Calculations on CH3CH2OH* → CH3CHOH* + H* on Ru(0001) at a precoverage of 1.3 COD per nm² (1.59 nm² cell, cod: 1,5-cyclooctadiene) with harmonic transition-state theory on rev-vdW-DF2 (remark: this method missed its lab check on clean surfaces' barriers; any barrier to entering the layer is left out) yield a log10 of the reactive sticking probability at 300 °C, assuming no blocking by the layer of -3.9.
Calculations on hafnium at the Σ13 (510)[001] symmetric tilt boundary of body-centered cubic Mo (Mo substitutional site, 3.5 Å off the boundary plane, 1 solute/0.76 nm²) with r²SCAN (remark: this method missed its lab check) yield an energy change on moving the solute from a substitutional site in bulk Mo to the segregation site of -0.02 eV.
Calculations on a Cu(Mg) center in MgO (charge +1, spin 1, about Oh symmetry, nucleus: Mg with 6 O at 2.08 to 2.11 Å, 2.98 Å from the atom with the most spin, mean of 12 alike) with PBEsol on HSE06 geometries (remark: the sign means little, as η is near 1) yield a ²⁵Mg quadrupolar coupling constant CQ of -0.90 MHz.
Calculations on a surface Cu atom (bonded to 9 Cu, and to C of the adsorbate; 0.1 Å above the adsorbate-free surface's top heavy atom; one of 3 alike) beside intact adsorbed ScCp3 on bare Cu(111) (coverage 1.14 per nm²) with RPBE ΔSCF on r²SCAN+rVV10 geometries (remark: its lab check passed, but had no case like this; partly dissociated, with a bond stretched by over 18%) yield an EB(Cu 2p3/2) (EF = 0, calibrated to one experimental line) of 932.70 eV and a Cu 2p3/2 BE shift from the substrate signal of -0.11 eV.
Calculations on gaseous Zn(NEtMe)2 (name: bis(ethylmethylamido)zinc) with binary-encounter-Bethe (BEB) theory on G0W0 levels//ωB97X-D3(BJ) (remark: not checked against measurements) yield an electron energy at the ionization cross section maximum of 78 eV.
Calculations on La(Zr)–Ta(Zr) in monoclinic ZrO2 [P2_1/c, monoclinic] (charge -1, spin 1/2, about C1 symmetry, nucleus: O with 3 Zr at 2.09 to 2.36 Å, 1 Ta at 2.23 Å and 1 O at 2.39 Å, 2.23 Å from the atom with the most spin) with PBEsol on HSE06 geometries yield an a_iso(¹⁷O) of 0.78 MHz, an anisotropic part b of the ¹⁷O hyperfine interaction (A∥ = a_iso + 2b) of -2.97 MHz and a Voronoi spin population of the atom of 0.034 electrons.
With r²SCAN, we obtain for P on the Al site at the coincidence interface between Al3Sc(111) and Ti-terminated TiN(111) (solute at an Al site, 1.1 Å from the interface plane, 0.87 nm² of interface per solute atom, matching 1:4 surface unit cells, rotated 0°, TiN at -3.4% and -3.4% strain) (remark: not checked against measurements; an idealized interface, with no sites tried inside the TiN) a solute binding energy relative to a substitutional site in bulk Al3Sc, negative if bound of -0.67 eV.
With DD-PBE0 on HSE06 geometries, we obtain for an Ag(Al) center in AlN (charge -1, spin 1/2, about C3v symmetry, nucleus: Al with 4 N at 1.86 to 1.91 Å, 1.86 Å from the atom with the most spin, mean of 3 alike) (remark: the isotropic part lacks core polarization) an isotropic hyperfine parameter a for ²⁷Al of -14.7 MHz and an axial part b of the aluminum-27 hyperfine interaction (A∥ = A_iso + 2b) of 0.46 MHz.
Calculations on Na(Zn)–V(O) in ZnO (total magnetic moment 0 μB for q = +1 and 1 μB for q = 0) with HSE06 + one-dimensional multiphonon theory (remark: one charge is never the lowest (negative U); from an extrapolated curve; other routes probably dominate; such values missed their lab check badly, and real capture can be far faster) yield an electron capture cross section by direct multiphonon emission at 300 K for the defect in charge state +1 of 3.4e-15 cm², an electron capture cross section by direct multiphonon emission at 150 K for the defect in charge state +1 of 3e-17 cm², an electron capture cross section by direct multiphonon emission at 450 K for the defect in charge state +1 of 1.7e-14 cm², a direct multiphonon electron capture coefficient at 300 K for the defect in charge state +1 of 8e-08 cm³/s and an Ea of the electron capture cross section around 300 K, defect initially in charge state +1 of 0.13 eV.
Calculations on C atoms randomly occupying interstitial sites in AlCo [Pm-3m, cubic] (c = 2.8/100 per lattice site, FM starting guess) with GGA-PBEsol yield a typical nearest-neighbor distance d(C–C) of 4.41 Å, a typical dNN(C→Al) of 2.07 Å, a typical dNN(C→Co) of 1.70 Å, a typical nearest-neighbor distance d(Al–Al) of 2.79 Å, a typical dNN(Al→Co) of 2.42 Å and a typical nearest-neighbor distance d(Co–Co) of 2.81 Å.
Calculations on the reaction CH3CH2I* → CH2CH2I* + H* on Rh(111) precovered with 3.0 CH2CHCH2 per nm² (1.01 nm² cell) with optB88-vdW//rev-vdW-DF2 (remark: the same calculation in rev-vdW-DF2 missed its lab check on clean surfaces' barriers; the layer rearranges into a higher form than its reference, and a lower one may exist; an adsorbed state may be short-lived) yield an activation energy of the reverse reaction from the separately adsorbed products of 0.70 eV.
Calculations on a Zn atom (bonded to 4 O at 1.91 to 2.05 Å) in a-Ga-Zn-O (cation ratio Ga:Zn = 2:1) (melt-quench model no. 6, without defects) with LAK on r²SCAN geometries (remark: such values missed their lab check; a learned potential made the glass) yield a ⁶⁷Zn C_Q of 22.7 MHz.